{"compound": "TiN", "space_group": "Fm-3m", "system": "B step (close-packed, with a triangular microfacet) on the Ti-ended (111) surface, unreconstructed, one layer high, from the vicinal (553) surface with terraces 11.2 Å wide, lowest-energy edge termination in PBEsol at midway chemical potentials, whose least coordinated atom is Ti with 3 neighbours, with 0.67 more N atoms per period than the crystal and its terraces would have", "method": "RPBE on rescaled PBEsol geometries", "remark": "the same calculation in r2SCAN+rVV10 missed its lab check; the unreconstructed terrace may be unstable against steps", "step energy per repeat unit at the midpoint of the pure-element chemical potential limits [meV]": -539, "E_step per unit length (μ midway between the pure-element limits) [meV/Å]": -178.1, "E_step per period (Ti-rich, μ_Ti = μ of pure Ti) [meV]": 484, "E_step per period (N-rich, μ_N = μ of pure N) [meV]": -1562}